Computed values

With RPBE ΔSCF on r2SCAN+rVV10 geometries, we obtain for a surface Ru atom (bonded to H and 12 Ru; 2.1 Å below the adsorbate-free surface's top heavy atom; one of 3 alike) beside adsorbed atomic Cl on (0001) surface of ruthenium with every fcc hollow occupied by one hydrogen atom (coverage 0.99 × 10¹⁴ cm⁻²) a Ru 3d5/2 binding energy (referenced to the Fermi level, calibrated to one measured line) of 280.07 eV and a Ru 3d5/2 binding energy shift relative to the substrate peak of 0.08 eV. With PBEsol ΔSCF on r2SCAN+rVV10 geometries, we obtain for a surface Ru atom (bonded to 6 Al and 4 Ru, and to Cl of the adsorbate; level with the adsorbate-free surface's top heavy atom; one of 2 alike) beside reacted SiMe2Cl2 (split into C2H6Si (on Ru) and 2 × Cl (on Al and Ru)) on clean (110)-oriented RuAl surface (coverage 1.00 × 10¹⁴ cm⁻²) (remark: its lab check passed, but had no case like this; its calibration, in a metal, may not carry over; other products may be lower) a Ru 3d5/2 binding energy (referenced to the Fermi level, calibrated to one measured line) of 278.61 eV. Calculations on a Ru atom (in C7H9Ru; bonded to 5 C, and to 3 O of the surface) of the adsorbed product of the step O-H* + Ru(EtCp)2 → O-Ru(EtCp)* + EtCpH on hydroxyl-covered (0001) face of alpha-Al2O3 bearing 15.3 bridged OH groups per square nanometre (coverage 0.73 × 10¹⁴ cm⁻²) with PBEsol ΔSCF on r2SCAN+rVV10 geometries (remark: its lab check passed, but had no case like this; its calibration, in a metal, may not carry over; the product may have lower forms; less sure for a transition metal in a compound) yield a Ru 3d5/2 core ionization energy (relative to the vacuum level of the surface with no adsorbate, calibrated using one experimental peak) of 284.15 eV.